Computed values

compound  symmetry  case  method  result
orthorhombic CdZn<sub>2</sub>S<sub>2</sub>Se(100) slab  Imm2  slab thickness = 7.9 Å  HSE06@PBE  conduction band minimum below the vacuum level 3.63 eV
rock-salt LaSe  -  neutral N in an interstitial position, 32-atom simulation cell, La-rich chemical potentials  DFT-LDA  defect formation enthalpy ΔH<sub>f</sub> -1.42 eV